First-principles data

Crystal	Space group	Case	Method	Remark	Result
LaAu2ZnPb	P4/nmm	-	r2SCAN meta-GGA	-	N(E) within ~0.2 eV of EF 0.280 states/eV per atom
magnesium iron boride (MgFe2B2)	#139	-	r2SCAN meta-GGA	not the ground state	N(E) within ~0.2 eV of EF 0.408 states/eV per atom; spin polarization near EF -8.09 %; largest single-site spin moment (m_max) 1.731 Bohr magnetons
strontium platinum cobalt silicide (Sr2PtCoSi2)	#115	+1.6% (001) biaxial strain, out-of-plane dimension fixed	HSE06 hybrid DFT	-	N(E) within ~0.2 eV of EF 0.269 states/eV per atom
NbMo2S3Se3	P3m1	+0.5% uniaxial strain along [1-100]	r2SCAN-L	-	N(E) within ~0.2 eV of EF 0.324 states/eV per atom
niobium chromium nitride (Nb3CrN4)	#166	-	DFT-LDA	doubtful	N(E) within ~0.2 eV of EF 0.513 states/eV per atom; largest single-site spin moment (m_max) 1.781 Bohr magnetons
barium ruthenium mercury oxide (Ba2RuHgO6)	#225	-	LAK	-	N(E) within ~0.2 eV of EF 0.578 states/eV per atom; spin polarization near EF 97.95 %; largest single-site spin moment (m_max) 1.566 Bohr magnetons
B2 CuZn	-	biaxial ε∥ = +1.5%, (111) plane	WC	-	N(E) within ~0.2 eV of EF 0.246 states/eV per atom; mean carrier speed at the Fermi energy 12.96 10⁵ m/s; strain energy Es 3.613 meV per atom; mean in-plane stress σ∥ (positive = tensile) 3.937 GPa
Ba2RuCdO6	Fm-3m	on the lattice of Ba2RuZnO6	r2SCAN meta-GGA	-	N(E) within ~0.2 eV of EF 0.509 states/eV per atom; spin polarization near EF 100 %; largest single-site spin moment (m_max) 1.163 Bohr magnetons